Computed values

Compound & System & Theory & Remark & Adsorption energy of the pre-reaction complex (negative if exothermic) [eV] & Product energy relative to the separated reactants [eV] \\
\hline
Si(110):H (1 H per top Si) & etch step (*Si)(*SiH)2SiCl + HCl(g) → (*Si)(*SiH)SiCl2 + *SiH2 (HCl breaking the Si-Si chain bond), cell area 1.25 nm² & HSE06-D3(BJ)//r²SCAN+rVV10 with a ωB97M-V cluster correction & not checked against measurements & -0.19 & 0.76 \\
amorphous SiO2 surface with a coverage of 4.1 OH/nm² & etch step (*O)2Si(OH)2 + H2O(g) → (*O)Si(OH)3 + *OH (H2O breaking the Si-O back bond, with a neighbouring group of the surface as the proton's relay; once the site has reacted with 1 H2O), Si site with initial Si-O bond lengths of 1.61, 1.63, 1.63 and 1.63 Å, cleavage of the 1.63 Å bond, 1.45 nm² surface cell & HSE06-D3(BJ)//r²SCAN+rVV10 with a ωB97M-V cluster correction & not checked against measurements; one patch of a glass that a learned potential made; one site of one small amorphous model; the surface is metastable, as it has a lower form & -0.70 & -0.24 \\